thermal ALD of MoSi2 on Mo/Si-terminated tetragonal MoSi2(110) from MoH2Cp2, then SiH4, doses: 10 Pa for 2 s then 100 Pa for 10 s, with 5 s purges by a mean-field microkinetic model on RPBE//rev-vdW-DF2 (worse than guessing on published processes) (remark: this model missed its lab check; the precursor already loosens a ligand as it lands; the model has no sink for the precursor's carbon, so any that stays limits growth; no growth of MoSi2, with solid C favoured; that may be false, as this functional puts deposition too far uphill) => net Mo deposition per ALD cycle at 100 °C 0.00 atoms/nm², net Si deposition per ALD cycle at 100 °C 0.00 atoms/nm², net Mo deposition per ALD cycle at 200 °C 0.00 atoms/nm², net Si deposition per ALD cycle at 200 °C 0.00 atoms/nm², net Mo deposition per ALD cycle at 300 °C 0.00 atoms/nm², net Si deposition per ALD cycle at 300 °C 0.00 atoms/nm²
thermal ALD of Mo on Mo(111) using Mo(N(CH3)2)4 and Si2H6, doses: 10 Pa for 2 s then 100 Pa for 10 s, with 5 s purges by a mean-field microkinetic model on rev-vdW-DF2 (worse than guessing on published processes) (remark: this model missed its lab check; the model has no sink for the precursor's carbon, so any that stays limits growth; saturation is unsure, as dense layers rebuild the surface; no growth of Mo, with solid C favoured; that may be false, as this functional puts deposition too far uphill) => net Mo deposition per ALD cycle at 100 °C 0.00 atoms/nm², net Mo deposition per ALD cycle at 200 °C 0.00 atoms/nm²
three-step thermal Mo5Si3 ALD on Si-terminated Mo5Si3(110) (pulse sequence Mo(N(CH3)2)4 → Si2Cl6 → H2), doses: 10 Pa for 2 s then 100 Pa for 10 s then 100 Pa for 10 s, with 5 s purges by a mean-field microkinetic model on RPBE//rev-vdW-DF2 (worse than guessing on published processes) (remark: this model missed its lab check; growth from the precursor alone may be false; the model has no sink for the precursor's carbon, so any that stays limits growth; no growth of Mo5Si3; that may be false, as this functional puts deposition too far uphill) => net Mo deposition per ALD cycle at 100 °C 0.00 atoms/nm², net Si deposition per ALD cycle at 100 °C 0.00 atoms/nm², net Mo deposition per ALD cycle at 200 °C 0.00 atoms/nm², net Si deposition per ALD cycle at 200 °C 0.00 atoms/nm², net Mo deposition per ALD cycle at 300 °C 0.00 atoms/nm², net Si deposition per ALD cycle at 300 °C 0.00 atoms/nm²
thermal ALD recipe for Mo3Si on silicon-terminated Mo3Si(110) with Mo(N(CH3)2)4 dosed before SiH3Cl, doses: 10 Pa for 2 s then 100 Pa for 10 s, with 5 s purges by a mean-field microkinetic model on rev-vdW-DF2 (worse than guessing on published processes) (remark: this model missed its lab check; growth from the precursor alone may be false; the model has no sink for the precursor's carbon, so any that stays limits growth; some by-products' volatility is assumed; saturation is unsure, as dense layers rebuild the surface; no growth of Mo3Si, with solid SiC favoured; that may be false, as this functional puts deposition too far uphill; the precursor alone deposits more if its residues can form a compound; not yet steady) => net Mo deposition per ALD cycle at 300 °C 0.11 atoms/nm², net Si deposition per ALD cycle at 300 °C 0.22 atoms/nm², net Mo deposition per ALD cycle at 400 °C 0.076 atoms/nm², net Si deposition per ALD cycle at 400 °C 0.15 atoms/nm²
MoF6-then-(CH3)3CNH2 thermal ALD of Mo2N on Mo/N-terminated β-Mo2N (001), doses: 10 Pa for 2 s then 100 Pa for 10 s, with 5 s purges by a mean-field microkinetic model on RPBE//rev-vdW-DF2 (worse than guessing on published processes) (remark: this model missed its lab check; the model lacks some of a nitride's states, so a lack of growth may be false; no growth of Mo2N, with solid MoF3 favoured; that may be false, as this functional puts deposition too far uphill) => net Mo deposition per ALD cycle at 100 °C 0.00 atoms/nm², net N deposition per ALD cycle at 100 °C 0.00 atoms/nm², net Mo deposition per ALD cycle at 200 °C 0.00 atoms/nm², net N deposition per ALD cycle at 200 °C 0.00 atoms/nm², net Mo deposition per ALD cycle at 300 °C 0.00 atoms/nm², net N deposition per ALD cycle at 300 °C 0.00 atoms/nm²